According to DFT-r2SCAN, RhIrPt14 (Amm2, no. 38) has a resistivity times mean free path along worst axis of 11.1 ×10⁻¹⁶ Ω m² and a spin polarisation of current of -7 %. According to DFT-r2SCAN, YGa2Sn (P4/mmm, no. 123) has an electrons per atom (filled shells, Sn 5s) of 1.3, a band centre from the Fermi level (filled shells, Sn 5s) of -7.45 eV, an electrons per atom (filled shells, Sn 5p) of 2.5 and a band centre from the Fermi level (filled shells, Sn 5p) of -3.31 eV. At the DFT-r2SCAN level, FeB-type YNi (Pnma, no. 62) shows a shear modulus of 23.3 GPa, a Young's modulus of 63.9 GPa, a Poisson ratio of 0.37, a density of 6.10 g/cm³, a hydrostatic bulk modulus of 81.5 GPa and a universal anisotropy index of 0.40. According to DFT-r2SCAN, BiNb6Te8 (P-3) has a volume of 24.5 Å³ per atom. At the DFT-r2SCAN level, Ba3Pd6Al2 (Im-3m, no. 229) shows a mean Bader charge (Ba) of 1.11 e, a mean Bader charge (Pd) of -0.92 e and a mean Bader charge (Al) of 1.14 e. According to DFT-r2SCAN, YbCoGeH (P4/nmm, no. 129) has a site moments (Yb) of 0.31 μB. According to r2SCAN+rVV10, USbSe (P4/nmm, no. 129) has a resistivity times mean free path along worst axis of 201 ×10⁻¹⁶ Ω m² and a spin polarisation of current of -71 %. At the DFT-r2SCAN level, NaSrScF6 (P-31c, no. 163) shows an electrons per atom (filled shells, Sc 3d) of 1.0, a band centre from the valence band top (filled shells, Sc 3d) of -1.58 eV, an electrons per atom (filled shells, F 2p) of 5.7 and a band centre from the valence band top (filled shells, F 2p) of -0.87 eV. According to DFT-r2SCAN, Ca13In6F43 (R3, no. 146) has a states at the Fermi level of 0.11 per eV per atom. At the r2SCAN+U level, Rb2UCl6 (rubidium hexachlorouranate(IV)) (C2/m, no. 12) shows a magnetisation of 0.079 T. At the r2SCAN+rVV10 level, Ge2SiS4 (P21/c, no. 14) shows an electron mass (at 5° from the normal to the ab plane) of 0.51 m_e, an electron mass (at 5° from a) of 1.3 m_e and an electron mass (along b) of 1.4 m_e. According to DFT-r2SCAN, Pb2ZrTiO6 (PZT 50/50) (R3, no. 146) has a formation energy of -2.61 eV per atom. At the r2SCAN+U level, Fe2P2O7 (P21/c) shows a magnetic moment of 0.00 μB per atom. At the r2SCAN+rVV10 level, H5As3O10 (triarsenic acid) (P-1, no. 2) shows a bulk modulus of 32 GPa. At the r2SCAN+U shifted to the HSE06 gap level, Bi2CoMnO6 (C2/c) shows a refractive index at long wavelengths of 2.63, an electronic permittivity of 6.94, a refractive index at 589 nm of 2.86, a birefringence at long wavelengths of 0.063, a birefringence at 589 nm of 0.096 and an onset of direct absorption at 1 per μm of 2.57 eV. According to r2SCAN+U+rVV10, K2MoBr6 (I4/m) has a quadrupole coupling size (Mo) of 5.84 MHz and a highest NQR line (Mo) of 1.75 MHz. At the DFT-r2SCAN level, CeAuSn (P63/mmc, no. 194) shows a sizes of spin moments (with spin-orbit coupling, Ce) of 1.07 μB. At the DFT-r2SCAN level, Sr2PtSn2 (C2/m, no. 12) shows a reflectance (450 nm) of 46 %, a reflectance (550 nm) of 42 %, a reflectance (633 nm) of 42 % and a reflectance (650 nm) of 42 %. According to r2SCAN+U, Ba6Y3Cu6Co3O22 (P2/m, no. 10) has a volume of 13.1 Å³ per atom. At the r2SCAN+U shifted to the HSE06 gap level, spinel LiInCr4O8 shows a refractive index at long wavelengths of 2.04, an electronic permittivity of 4.18, a refractive index at 589 nm of 2.09, a Abbe number of 30, an onset of direct absorption at 1 per μm of 4.35 eV and a computed onset above band gap of 0.25 eV. At the DFT-r2SCAN level, Rb2Tl4O7 (P-31m) shows a distance to the next valence band of 0.00 eV. According to DFT-r2SCAN, Zr3NiPdAuAl3 (P-6, no. 174) has a states at Fermi level with spin-orbit coupling of 0.50 per eV per atom. According to DFT-r2SCAN, Zn13Al3 (Amm2, no. 38) has a width of hyperbolic range of 0.00 eV and a mean interband ε2 from 800 to 2500 nm of 64. According to r2SCAN+rVV10 shifted to the HSE06 gap, CsK2TlI4 (P2/m, no. 10) has an onset of direct absorption at 1 per μm of 4.34 eV, a computed onset above band gap of 0.12 eV, an onset of direct absorption at 10 per μm of 4.71 eV, a direct absorption at 589 nm of 0.00 per μm and an efficiency of an ideal solar cell 0.5 μm thick by direct absorption of 0.0 %.